{"compound": "SnSiO4", "space_group": "F-43m", "system": "at 1.5 GPa", "method": "B3LYP", "calculated smallest direct gap [eV]": 5.221}
{"compound": "AlAs2Ga", "space_group": "Cm, No. 8", "system": "uniaxial strain ε = +1.5% along [100]", "method": "DFT-PBEsol", "longest distance from Ga to its first shell of neighbours [Å]": 2.487, "mean transverse strain [%]": -0.306}
{"compound": "FeI6Pb2", "space_group": "Fm-3m, No. 225", "method": "DFT (LDA)", "volume [Å³/atom]": 30.2}
{"compound": "Mo2S3Se", "system": "sheet, ε_biax = -1.2% in plane", "method": "DFT-r2SCAN", "energy relative to the unstrained cell [meV/atom]": 4.953, "mean in-plane stress, positive in tension [N/m]": -2.117}
{"compound": "CaH12O6Br2", "space_group": "P321", "system": "+1% uniaxial strain along [0001], other dimensions held", "method": "DFT-PBEsol", "electron effective mass [m_e]": 0.40}
{"compound": "FeScO3", "space_group": "R32", "method": "DFT-r2SCAN", "remark": "not the ground state", "magnetic moment [μB/atom]": 1.00}
{"compound": "Ga4Se3S", "space_group": "P3m1", "system": "-2.4% biaxial strain in the (0001) plane", "method": "PBE+D3(BJ)", "calculated band gap [eV]": 1.36}
{"compound": "S4SnZr", "space_group": "P2/m, No. 10", "method": "DFT (LDA)", "remark": "without LO-TO splitting", "highest zone-center phonon [cm-1]": 335}